First-principles data

When dicarbonyl(cyclopentadienyl)(ethyl)ruthenium adsorbed on a full inhibitor layer of acetic acid (bound by AcOH + NH2* → C2H3O2* + NH3; 4.3 per nm²) on amorphous Si₃N₄ film surface with NH₂ and NH site densities of 4.3 and 4.3 nm⁻², respectively (simulation cell cross-section 1.16 nm²) is calculated with transition-state theory on optB88-vdW//r²SCAN+rVV10 (remark: not checked against measurements; one patch of a glass that a learned potential made; the slab has a lower form; with estimated vibrations), the Arrhenius activation energy of molecular desorption (250 °C) is 0.92 eV, the log10 of the rate constant of molecular desorption in s⁻¹ (150 °C) is 6.9, the log10 of the rate constant of molecular desorption in s⁻¹ (250 °C) is 9.1 and the log10 of the rate constant of molecular desorption in s⁻¹ (350 °C) is 10.5.